Computed values

When a Ga atom (bonded to 4 O; 3.76 Å from the defect) at interstitial H (charge -1; as a hydroxyl; nearest metals Ga at 2.4 Å, Ga at 2.7 Å, Ga at 2.8 Å, Ga at 2.9 Å and Ga at 3.1 Å) in Ga2O3 with an amorphous structure is calculated with r²SCAN (remark: not checked against measurements; a learned potential made the glass; metals trap two of the electrons, and in HSE06 such forms are almost never as stable as charge +1; without the cell's charged background, about 0.2 eV higher per unit of positive charge; with the core hole its sign may differ), the initial-state Ga 1s binding-energy shift (relative to its element's mean in the defect-free film) is 0.17 eV and the initial-state Ga 1s binding-energy shift (relative to the same atom without the defect) is 0.07 eV.
When a Ga atom (bonded to 6 O; to 5 O without the defect; 3.49 Å from the defect) at an O vacancy holding one H (charge -1; as H on metal; the missing O was bonded to 3 In and 1 Zn; nearest metals Zn at 1.5 Å, Zn at 1.7 Å, Zn at 1.8 Å, Zn at 2.4 Å and Zn at 3.2 Å) in amorphous InGaZnO4 is calculated with r²SCAN (remark: not checked against measurements; a learned potential made the glass; metals trap two of the electrons, and in HSE06 such forms are almost never as stable as charge +1; includes a lasting rearrangement of the glass; without the cell's charged background, about 0.2 eV higher per unit of positive charge; with the core hole its sign may differ), the initial-state Ga 1s binding-energy shift (relative to its element's mean in the defect-free film) is 0.27 eV and the initial-state Ga 1s binding-energy shift (relative to the same atom without the defect) is -0.02 eV.
We ran r²SCAN on a Ga atom (bonded to 4 O; to 5 O without the defect; 2.27 Å from the defect) at an O vacancy (charge +2; the missing O was bonded to 1 Ga and 3 Zn; nearest metals Zn at 2.1 Å, Ga at 2.3 Å, Zn at 2.5 Å, Zn at 2.6 Å and Zn at 3.1 Å) in In-Ga-Zn oxide (amorphous, 1:3:6 metal atomic ratio) (remark: not checked against measurements; a learned potential made the glass; includes a lasting rearrangement of the glass; without the cell's charged background, about 0.2 eV higher per unit of positive charge; with the core hole its sign may differ) and found that its initial-state Ga 1s binding-energy shift (relative to its element's mean in the defect-free film) is -0.08 eV and its initial-state Ga 1s binding-energy shift (relative to the same atom without the defect) is -0.32 eV.
We ran r²SCAN on a Ga atom (bonded to 4 O; 3.93 Å from the defect) at an O vacancy holding one H (charge -1; as H on metal; the missing O was bonded to 3 Ga; nearest metals Ga at 1.6 Å, Ga at 1.8 Å, Ga at 2.1 Å, Ga at 3.4 Å and Ga at 3.6 Å) in amorphous In-Ga-Zn oxide (In:Ga:Zn = 1:3:2) (remark: not checked against measurements; a learned potential made the glass; metals trap two of the electrons, and in HSE06 such forms are almost never as stable as charge +1; without the cell's charged background, about 0.2 eV higher per unit of positive charge; with the core hole its sign may differ) and found that its initial-state Ga 1s binding-energy shift (relative to its element's mean in the defect-free film) is -0.09 eV and its initial-state Ga 1s binding-energy shift (relative to the same atom without the defect) is -0.07 eV.
We ran r²SCAN on a Ga atom (neighbours O at 1.84, 1.84 and 1.87 Å; H at 1.55 Å; nearest metal Ga at 3.11 Å; 1.55 Å from the defect) at interstitial H (charge -1; as H on metal; nearest metals Ga at 1.5 Å, In at 1.9 Å, In at 3.1 Å, Ga at 3.2 Å and Ga at 3.2 Å) in amorphous indium-gallium oxide (1:1 In:Ga) (remark: not checked against measurements; a learned potential made the glass; usually not the lowest form at this charge; without the cell's charged background, about 0.2 eV higher per unit of positive charge; with the core hole its sign may differ) and found that its initial-state Ga 1s binding-energy shift (relative to its element's mean in the defect-free film) is -0.05 eV and its initial-state Ga 1s binding-energy shift (relative to the same atom without the defect) is -0.45 eV.
When a Ga atom (neighbours O at 1.82, 1.83 and 1.85 Å; H at 1.67 Å; nearest metal Zn at 2.97 Å; 1.67 Å from the defect) at an O vacancy holding one H (charge -1; as H on metal; the missing O was bonded to 1 Ga and 2 Zn; nearest metals Ga at 1.8 Å, Zn at 2.0 Å, Zn at 2.6 Å, Zn at 3.2 Å and Zn at 3.7 Å) in In-Ga-Zn oxide (amorphous, 1:1:2 metal atomic ratio) is calculated with r²SCAN (remark: not checked against measurements; a learned potential made the glass; it may ionize in a larger cell; metals trap two of the electrons, and in HSE06 such forms are almost never as stable as charge +1; includes a lasting rearrangement of the glass; without the cell's charged background, about 0.2 eV higher per unit of positive charge; with the core hole its sign may differ), the initial-state Ga 1s binding-energy shift (relative to its element's mean in the defect-free film) is 0.54 eV and the initial-state Ga 1s binding-energy shift (relative to the same atom without the defect) is 0.67 eV.
We ran r²SCAN on a Ga atom (bonded to 5 O; 3.15 Å from the defect) at an O vacancy holding one H (charge -1; as H on metal; the missing O was bonded to 3 Ga; nearest metals Ga at 1.4 Å, Zn at 2.0 Å, Ga at 2.3 Å, Zn at 3.0 Å and Ga at 3.2 Å) in In-Ga-Zn oxide (amorphous, 1:2:1 metal atomic ratio) (remark: not checked against measurements; a learned potential made the glass; metals trap two of the electrons, and in HSE06 such forms are almost never as stable as charge +1; without the cell's charged background, about 0.2 eV higher per unit of positive charge; with the core hole its sign may differ) and found that its initial-state Ga 1s binding-energy shift (relative to its element's mean in the defect-free film) is -0.30 eV and its initial-state Ga 1s binding-energy shift (relative to the same atom without the defect) is -0.10 eV.
We ran r²SCAN on a Ga atom (bonded to 4 O; 3.53 Å from the defect) at interstitial H (charge -1; as H on metal; nearest metals In at 1.8 Å, In at 2.0 Å, Ga at 3.3 Å, Ga at 3.4 Å and Ga at 3.5 Å) in amorphous indium-gallium oxide (3:1 In:Ga) (remark: not checked against measurements; a learned potential made the glass; usually not the lowest form at this charge; includes a lasting rearrangement of the glass; without the cell's charged background, about 0.2 eV higher per unit of positive charge; with the core hole its sign may differ) and found that its initial-state Ga 1s binding-energy shift (relative to its element's mean in the defect-free film) is -0.29 eV and its initial-state Ga 1s binding-energy shift (relative to the same atom without the defect) is -0.02 eV.
We ran r²SCAN on a Ga atom (bonded to 5 O; 3.93 Å from the defect) at an O vacancy holding two H (charge 0; as two H on metals; the missing O was bonded to 3 Ga; nearest metals Ga at 1.6 Å, Ga at 2.0 Å, Ga at 2.1 Å, Ga at 3.5 Å and Ga at 3.5 Å) in amorphous gallium-zinc oxide (5:1 Ga:Zn) (remark: not checked against measurements; a learned potential made the glass; with the core hole its sign may differ) and found that its initial-state Ga 1s binding-energy shift (relative to its element's mean in the defect-free film) is 0.03 eV and its initial-state Ga 1s binding-energy shift (relative to the same atom without the defect) is -0.15 eV.
When a Ga atom (bonded to 4 O; 3.13 Å from the defect) at an O vacancy (charge 0; the missing O was bonded to 1 In and 2 Ga; nearest metals Ga at 1.3 Å, Ga at 1.7 Å, In at 2.5 Å, Ga at 3.1 Å and Ga at 3.4 Å) in In-Ga-Zn oxide (amorphous, 1:4:1 metal atomic ratio) is calculated with r²SCAN (remark: not checked against measurements; a learned potential made the glass; with the core hole its sign may differ), the initial-state Ga 1s binding-energy shift (relative to its element's mean in the defect-free film) is 0.03 eV and the initial-state Ga 1s binding-energy shift (relative to the same atom without the defect) is 0.04 eV.
We ran r²SCAN on a Ga atom (neighbours O at 1.78, 1.84 and 1.91 Å; H at 1.67 Å; nearest metal Zn at 2.90 Å; 1.67 Å from the defect) at an O vacancy holding one H (charge -1; as H on metal; the missing O was bonded to 2 Ga and 2 Zn; nearest metals Zn at 1.9 Å, Ga at 2.1 Å, Ga at 2.1 Å, Zn at 2.2 Å and Zn at 3.2 Å) in amorphous Ga-Zn oxide (Ga:Zn = 1:1) (remark: not checked against measurements; a learned potential made the glass; metals trap two of the electrons, and in HSE06 such forms are almost never as stable as charge +1; without the cell's charged background, about 0.2 eV higher per unit of positive charge; with the core hole its sign may differ) and found that its initial-state Ga 1s binding-energy shift (relative to its element's mean in the defect-free film) is 0.38 eV and its initial-state Ga 1s binding-energy shift (relative to the same atom without the defect) is 0.36 eV.
We ran r²SCAN on a Ga atom (bonded to 4 O; 3.21 Å from the defect) at an O vacancy holding one H (charge -1; as H on metal; the missing O was bonded to 2 Ga and 2 Zn; nearest metals Ga at 1.1 Å, Ga at 1.7 Å, Zn at 2.5 Å, Ga at 3.2 Å and Zn at 3.4 Å) in amorphous gallium-zinc oxide (2:1 Ga:Zn) (remark: not checked against measurements; a learned potential made the glass; metals trap two of the electrons, and in HSE06 such forms are almost never as stable as charge +1; includes a lasting rearrangement of the glass; without the cell's charged background, about 0.2 eV higher per unit of positive charge; with the core hole its sign may differ) and found that its initial-state Ga 1s binding-energy shift (relative to its element's mean in the defect-free film) is -0.16 eV and its initial-state Ga 1s binding-energy shift (relative to the same atom without the defect) is 0.09 eV.
When a Ga atom (neighbours O at 1.82, 1.82 and 1.82 Å; H at 1.66 Å; nearest metal Zn at 3.10 Å; 1.66 Å from the defect) at an O vacancy holding two H (charge 0; as two H on metals; the missing O was bonded to 2 In and 1 Ga; nearest metals Ga at 1.8 Å, In at 2.1 Å, Zn at 3.0 Å, In at 3.2 Å and Zn at 3.4 Å) in In-Ga-Zn oxide (amorphous, 5:1:6 metal atomic ratio) is calculated with r²SCAN (remark: not checked against measurements; a learned potential made the glass; includes a lasting rearrangement of the glass; with the core hole its sign may differ), the initial-state Ga 1s binding-energy shift (relative to its element's mean in the defect-free film) is 0.42 eV and the initial-state Ga 1s binding-energy shift (relative to the same atom without the defect) is 0.21 eV.
When a Ga atom (bonded to 4 O; to 5 O without the defect; 2.91 Å from the defect) at interstitial H (charge -1; as a hydroxyl; nearest metals In at 2.4 Å, In at 2.5 Å, Ga at 2.9 Å, Ga at 2.9 Å and In at 3.1 Å) in In-Ga-Zn oxide (amorphous, 4:2:3 metal atomic ratio) is calculated with r²SCAN (remark: not checked against measurements; a learned potential made the glass; it may ionize in a larger cell; metals trap two of the electrons, and in HSE06 such forms are almost never as stable as charge +1; includes a lasting rearrangement of the glass; without the cell's charged background, about 0.2 eV higher per unit of positive charge; with the core hole its sign may differ), the initial-state Ga 1s binding-energy shift (relative to its element's mean in the defect-free film) is 0.22 eV and the initial-state Ga 1s binding-energy shift (relative to the same atom without the defect) is 0.22 eV.
When a Ga atom (with a share of the trapped electrons; neighbours O at 1.86, 1.89 and 1.94 Å; nearest metal In at 2.69 Å; 1.48 Å from the defect) at an O vacancy holding one H (charge -1; as H on metal; the missing O was bonded to 1 In, 1 Ga and 2 Zn; nearest metals Ga at 1.5 Å, In at 1.9 Å, Zn at 2.2 Å, In at 3.0 Å and In at 3.6 Å) in In-Ga-Zn oxide (amorphous, 2:1:2 metal atomic ratio) is calculated with r²SCAN (remark: not checked against measurements; a learned potential made the glass; metals trap two of the electrons, and in HSE06 such forms are almost never as stable as charge +1; without the cell's charged background, about 0.2 eV higher per unit of positive charge; with the core hole its sign may differ), the initial-state Ga 1s binding-energy shift (relative to its element's mean in the defect-free film) is 0.13 eV and the initial-state Ga 1s binding-energy shift (relative to the same atom without the defect) is 0.01 eV.
We ran r²SCAN on a Ga atom (bonded to 5 O; 3.93 Å from the defect) at an O vacancy holding one H (charge +1; as H on metal; the missing O was bonded to 2 In and 1 Ga; nearest metals Ga at 1.7 Å, In at 2.1 Å, In at 3.3 Å, In at 3.5 Å and Ga at 3.6 Å) in In-Ga-Zn oxide (amorphous, 2:3:1 metal atomic ratio) (remark: not checked against measurements; a learned potential made the glass; without the cell's charged background, about 0.2 eV higher per unit of positive charge; with the core hole its sign may differ) and found that its initial-state Ga 1s binding-energy shift (relative to its element's mean in the defect-free film) is 0.18 eV and its initial-state Ga 1s binding-energy shift (relative to the same atom without the defect) is -0.02 eV.